Simulation summary

At the r2SCAN level, TiVCr (Imma) shows a real part ε1 of the complex permittivity for 633 nm light of -3.0 and an ε2 at 633 nm of 42.
At the r2SCAN level, Sc2HfNiIr2Al3 (Amm2) shows a real part ε1 of the complex permittivity for 633 nm light of 1.5 and an ε2 at 633 nm of 18.
At the r2SCAN level, La2MgZn4Al3 (P-4m2) shows a real part ε1 of the complex permittivity for 633 nm light of -1.0 and an ε2 at 633 nm of 26.
According to r2SCAN, TaCo (P63/mmc) has a real part ε1 of the complex permittivity for 633 nm light of 0.16 and an ε2 at 633 nm of 27.
According to r2SCAN, CaRuAsF (P4/nmm) has a real part ε1 of the complex permittivity for 633 nm light of 16 and an ε2 at 633 nm of 12.
At the r2SCAN level, Ca2Pt6P (C2/m) shows a real part ε1 of the complex permittivity for 633 nm light of -7.3 and an ε2 at 633 nm of 19.
According to r2SCAN, La3YS4 (Cmmm) has a real part ε1 of the complex permittivity for 633 nm light of -3.6 and an ε2 at 633 nm of 2.2.
At the r2SCAN level, Sr2MgPd2 (Fdd2) shows a real part ε1 of the complex permittivity for 633 nm light of -8.5 and an ε2 at 633 nm of 9.3.